Simulation summary

Calculations on a neutral Cu vacancy in Y5AgCu2 (I4/mcm) (32-atom cell) with r2SCAN+SOC yield a mean density of states in a window of roughly ±0.4 eV centred on E_F of 1.133 states/eV per atom.

With r2SCAN, we obtain for the (001) surface of CaNi4Sb2 (P4_2/mnm) (film 9.8 angstroms in thickness) a mean NN distance of 2.529 Å, a height difference between the highest and lowest nuclei in the film of 8.294 Å and a shortest interatomic distance d_min of 2.417 Å.

With PET-OMat-S (machine-learned potential), we obtain for the (10-10) surface of Ni6Cu3Sn2Sb (P-3m1) (film 3.6 angstroms in thickness) an E_surf of 1.4 J m-2.

With LDA, we obtain for the (10-10) surface of Zr6CuAs2 (P-62m) (12.8 Å film) a workfunction of 3.9 eV.

With DD-r2SCANH, we obtain for a neutral Y vacancy in NaYP2S6 (P-1) (40-atom cell) a calculated largest spacing between adjacent energy levels near the Fermi level of 1.962 eV, a calculated highest occupied to lowest unoccupied eigenvalue gap of 0.790 eV, a cell spin magnetic moment of 1 μ_B and a maximum atom-resolved spin moment of 0.316 μ_B.

With PBEsol, we obtain for the (100) surface of BaPtIn3 (I4mm) (film 7.1 angstroms in thickness) a workfunction of 3.6 eV.

Calculations on Bi substituting for W in WP2 (Cmc21) (1 in 12) with optB86b-vdW (remark: doubtful: it includes the strain energy of another functional's geometry) yield an energy of substitution of 5.1 eV.

With PBEsol, we obtain for Ru2CoNi (P-6m2) a lowest zone-center optical phonon frequency (negative if imaginary) of 118.5 cm-1.

With SOGGA, we obtain for the (010) surface of Ga4AlP4Sb (Cm) (film 7.9 angstroms in thickness) an electron affinity (EA) of 4.1 eV.

Calculations on a (110) surface slab of MgAuIn (thickness ≈ 9 Å) with r2SCAN yield a workfunction of 4.1 eV.

Calculations on Nb4Pd8TlInGa2 (Fmmm) with HSE06 (remark: doubtful: it includes the strain energy of another functional's geometry) yield a ΔH_mix relative to Nb2Pd4InGa (Pmmm) and Nb2Pd4TlGa (Pmmm) of 1.093 meV/atom.

Calculations on the (001) surface of TiVO4 (Pmma) (film 9.4 angstroms in thickness) with r2SCAN yield a workfunction of 5.2 eV.

Calculations on neutral Mo on the vanadium site (Mo_V) (site 1 of 2) in V2TiMoS8 (Pmm2) (24-atom supercell, elemental reference states) with r2SCAN (remark: doubtful: it includes the strain energy of another functional's geometry) yield a formation energy E_f of 0.5 eV.

Calculations on neutral interstitial N (N_i) in Zr6TiC7 (R-3m) (42-atom supercell, elemental reference states) with LDA (remark: doubtful: it includes the strain energy of another functional's geometry) yield a formation energy E_f of 0.7 eV.

With HSE06, we obtain for the (100) surface of Fe5Rh (C2/m) (film 8.6 angstroms in thickness) a workfunction of 3.7 eV.

With r2SCANh, we obtain for BiRuF6 (R-3) (remark: doubtful) a calculated largest spacing between adjacent energy levels near the Fermi level of 1.903 eV.

Calculations on VPt3Zn2 (P4/mmm) with PBEsol (remark: without LO-TO splitting) yield a highest optical phonon frequency at Γ of 283 cm-1.

With r2SCAN, we obtain for the (010) surface of β-RbCO2 (film 11.3 angstroms in thickness) a calculated band gap of 0.0 eV.

Calculations on Cd3HgO4 (Pmmm) with rev-vdW-DF2 yield a formation energy from the elements of -0.9 eV/atom.

Calculations on a neutral Y-on-Zn antisite in Y3Zn2Ga (P4/mmm) (24-atom cell) with HSE12s yield a mean density of states in a window of roughly ±0.4 eV centred on E_F of 0.738 states/eV per atom.

Calculations on ZrPdSi (Pnma) with r2SCAN yield a calculated highest occupied to lowest unoccupied eigenvalue gap of 0.000 eV.

With HSE06, we obtain for WRh8 (I4/mmm) a formation energy from the elements of -0.2 eV/atom.

With PBEsol, we obtain for Mg2CuInS4 (I-42m) (remark: without LO-TO splitting) a highest optical phonon frequency at Γ of 352 cm-1.

Calculations on the (100) surface of Y2RuF2 (I4/mmm) (film 3.5 angstroms in thickness) with BEEF-vdW yield a mean density of states in a window of roughly ±0.2 eV centred on E_F of 0.272 states/eV per atom.

Calculations on Pd substituting for Pt (10-fold site) in YScPt2 (P21/m) (1 in 16) with HSE06 yield an energy of substitution of 0.7 eV.

With r2SCAN, we obtain for a Zn-for-Ni substitution (Zn_Ni) in nickel aluminum oxide (NiAl2O4) (I4_1/amd) (site fraction 1/4) a degree of spin polarisation around E_F of -100 % and a cell spin magnetic moment of 6 μ_B.

With PBEsol, we obtain for a Te-for-As substitution (Te_As) (site 1 of 4) in Ga8As5Sb3 (Pmm2) (site fraction 1/10) (remark: doubtful) an energy of substitution of 0.5 eV.

With rev-vdW-DF2, we obtain for a two-dimensional crystal of HfTaTi2Se8 (C2/m) (layer count 1) a mean density of states in a window of roughly ±0.2 eV centred on E_F of 0.426 states/eV per atom.

With r2SCAN, we obtain for the (11-20) surface of BaV2F6 (P-31m) (5.5 Å film) (remark: not the ground state) an electron affinity (EA) of 2.2 eV.

Calculations on a Te-for-I substitution (Te_I) (site 3 of 4) in cesium tetraiodomercurate(II) (Cs2HgI4) (P2_1) (site fraction 1/16) with LDA yield a calculated largest spacing between adjacent energy levels near the Fermi level of 0.455 eV and a calculated highest occupied to lowest unoccupied eigenvalue gap of 0.000 eV.

Calculations on F substituting for B in alpha-MoB2 (P6/mmm) (1 in 16) with r2SCAN+SOC yield a mean density of states in a window of roughly ±0.4 eV centred on E_F of 0.427 states/eV per atom.

With PBEsol, we obtain for the (101) surface of Rb2Hg2SnI4 (I4/mmm) (6.3 Å film) an E_surf of 0.1 J m-2.